FeNaCs2Cl6 [#139], Br-on-Cl substitution (Br_Cl), 1 in 18 by r2SCAN+rVV10 => energy of substitution 0.4 eV
Al6ZnPdSr2 [#148], Si-on-Al substitution (Si_Al), 1 in 24 by PET-MAD-S 1.6 (machine-learned potential) => energy of substitution 0.3 eV
8H-ZnS, Re-on-Zn substitution (Re_Zn) (site 2 of 4), 1 in 24 by DFT-r2SCAN => energy of substitution 4.8 eV
Al9Mo3Ti4 [#123], vanadium-on-Ti substitution (site 2 of 3), 1 in 8 by MACE-MPA-0 (machine-learned potential) => energy of substitution 0.6 eV
PbBa2B6O12 [#148], Rb-on-Ba substitution (Rb_Ba), 1 in 4 by MACE-MPA-0+D3(BJ) (machine-learned potential) => energy of substitution 3.4 eV
TiCr2 [Fd-3m], Ga substituting for Ti, 1 in 8 by r2SCAN+rVV10 => energy of substitution 0.6 eV
cubic ZrBaO3, Ce-on-Zr substitution (Ce_Zr), 1 in 7 by DFT-r2SCAN => energy of substitution 1.2 eV
Sn3NbS7Se [#156], Bi-on-Sn substitution (Bi_Sn) (site 3 of 3), 1 in 9 by rVV10 => energy of substitution 1.1 eV
1T-NbS2, Se-on-S substitution (Se_S), 1 in 18 by rVV10 => energy of substitution 0.6 eV
Mg2Hg4Se3Te3 [P1], Al substituting for Hg (site 3 of 4), 1 in 12 by DFT-PBEsol => energy of substitution -0.5 eV
MnGaGe [P4/nmm], Al substituting for Ge, 1 in 8 by DFT-PBEsol => energy of substitution -0.2 eV
Na2KCsTe2 [#12], Hg-on-Na substitution (Hg_Na), 1 in 8 by vdW-DF2 (remark: doubtful: it includes the strain energy of another functional's geometry) => energy of substitution 1.8 eV
ordered Mg0.25Zn0.75S [#8], Hg-on-Zn substitution (Hg_Zn) (site 1 of 3), 1 in 12 by DFT-PBEsol => energy of substitution 1.3 eV
Ba3LaSn2O9 [P-3m1], Ga substituting for Sn, 1 in 4 by r2SCAN+SOC => energy of substitution 1.9 eV
ZnCd3S2Te2 [#25], As-on-Te substitution (As_Te) (next to 2 Cd and 2 Zn), 1 in 8 by r2SCAN+D4+SOC (remark: doubtful: it includes the strain energy of another functional's geometry) => energy of substitution 1.3 eV
InPd [#221], Si-on-Pd substitution (Si_Pd), 1 in 16 by MACE-MPA-0 (machine-learned potential) => energy of substitution 2.4 eV
MgAgAs-type SnAuTm, Zr-on-Tm substitution (Zr_Tm), 1 in 8 by DFT-PBEsol => energy of substitution 0.3 eV
AlLa2SrO [#10], Cl-on-O substitution (Cl_O), 1 in 6 by r2SCAN+D4 => energy of substitution 3.7 eV
V3P [#223], As-on-P substitution (As_P), 1 in 8 by DFT (LDA) (remark: doubtful: it includes the strain energy of another functional's geometry) => energy of substitution 0.9 eV
Sn2Pb8Se5Te5 [#1], Cl-on-Te substitution (Cl_Te) (site 2 of 5), 1 in 10 by DFT-HSE06 (remark: doubtful: it includes the strain energy of another functional's geometry) => energy of substitution -0.2 eV
Sc2Ni2O7 [Fd-3m], Pd substituting for Ni, 1 in 8 by DFT-r2SCAN (remark: doubtful: two programs disagree under PBEsol) => energy of substitution 1.3 eV
SnPt3Ca2 [#166], Fe-on-Pt substitution (Fe_Pt), 1 in 12 by DFT (LDA) (remark: doubtful: it includes the strain energy of another functional's geometry) => energy of substitution 1.7 eV
rock salt ScSe [#225], N-on-Se substitution (N_Se), 1 in 16 by r2SCAN+SOC (remark: doubtful) => energy of substitution -0.1 eV
layered hexagonal MoMgN2, Bi-on-Mg substitution (Bi_Mg), 1 in 8 by DFT-HSE06 (remark: doubtful: it includes the strain energy of another functional's geometry) => energy of substitution 8.7 eV